First-principles data

1. Ir2Co (space group #63): r2SCAN meta-GGA net magnetic moment μ 0.0 μB/atom
2. PuLiRb2Cl6 (space group #225): r²SCAN+rVV10 conduction-band effective mass 30.00 m_e
3. Al16Ir7Zr6 (space group #225): r2SCAN meta-GGA electron occupation of the 4d subshell per zirconium atom 3.1, DOS-weighted average of E − EF over occupied Zr 4d states -1.82 eV, electron occupation of the 5d subshell per iridium atom 8.2, DOS-weighted average of E − EF over occupied Ir 5d states -3.31 eV, electron occupation of the 3p subshell per aluminum atom 2.2, DOS-weighted average of E − EF over occupied Al 3p states -3.85 eV
4. NpIn2TlBr6 (space group #146): r²SCAN+rVV10 net magnetic moment μ 0.4 μB/atom